* Al2Au5Y (I4/mmm): PET-OMat-S (machine-learned potential) (remark: without LO-TO splitting) highest-frequency Γ mode without LO–TO splitting 235 1/cm
* Au4Pb (I4/m): PBEsol (remark: without LO-TO splitting) highest-frequency Γ mode without LO–TO splitting 153 1/cm
* Cd5SeTe4 (I-4m2): MACE-MPA-0 (machine-learned potential) (remark: without LO-TO splitting) highest-frequency Γ mode without LO–TO splitting 170 1/cm
* AgCaPb2 (P4/nmm): LDA (remark: without LO-TO splitting) highest-frequency Γ mode without LO–TO splitting 184 1/cm
* Ta3W4 (I4/mmm): PBEsol (remark: without LO-TO splitting) highest-frequency Γ mode without LO–TO splitting 206 1/cm
* Na3NbS2Se2 (Cmm2): PBEsol (remark: without LO-TO splitting) highest-frequency Γ mode without LO–TO splitting 440 1/cm
* Ag2Cd2LaSb4Sc (P3m1): PET-OMAD-S (machine-learned potential) (remark: without LO-TO splitting) highest-frequency Γ mode without LO–TO splitting 179 1/cm
* Fe2InS2 (I4/mmm): PET-OMat-S (machine-learned potential) (remark: without LO-TO splitting) highest-frequency Γ mode without LO–TO splitting 393 1/cm
* Ge5S3Te2 (Immm): PET-MAD-S 1.6 (machine-learned potential) (remark: without LO-TO splitting) highest-frequency Γ mode without LO–TO splitting 210 1/cm
* In2Ir2NiSiTi3 (Amm2): SevenNet-l3i5 (machine-learned potential) (remark: without LO-TO splitting) highest-frequency Γ mode without LO–TO splitting 352 1/cm
* BaGe4O9 (P321), -1.6% biaxial strain parallel to (11-20): PBEsol (remark: doubtful: the cell isn't fully relaxed; without LO-TO splitting) highest-frequency Γ mode without LO–TO splitting 886 1/cm
* CsInTe2 (Ama2): PET-OMAD-S (machine-learned potential) (remark: without LO-TO splitting) highest-frequency Γ mode without LO–TO splitting 194 1/cm